crystal  symmetry  system  method  IP [eV]
Ga(IO3)3 (gallium iodate)  P63  (11-20)-oriented surface, terminated by a half-occupied layer of Ga, with O beneath, from the bulk band edges  r²SCAN  8.11
SrMoSiO5(11-1) slab  C2/c  O-terminated, with Mo beneath, from the bulk band edges  r2SCAN+U  3.90
RbMg(CO3)F(11-20) slab  P-62m  MgF-terminated, with Mg2OF2 beneath, from the bulk band edges  r²SCAN  6.01
Ge4TeSe3(110) slab  Pmn21  Se-terminated, with Ge beneath, from the bulk band edges  r2SCAN+rVV10  4.71